Simulation summary

Formula  Case  Functional  Remark  Minimum segregation energy over all sites, referenced to an interstitial site in bulk RuAl (negative = attractive) [eV]
C interstitial at the coincidence-site-lattice interface between RuAl(110) and O-terminated α-SiO2(0001) (quartz)  1.26 nm² of interface per solute atom, surface cell ratio 10:6, relative rotation 0°, residual SiO2 strain 1.1% / -1%  RPBE  not checked against measurements; an idealized interface, with no sites tried inside the SiO2; the partner has distorted; the host has moments that may be an artifact; the interface was relaxed in a higher electronic state  -0.60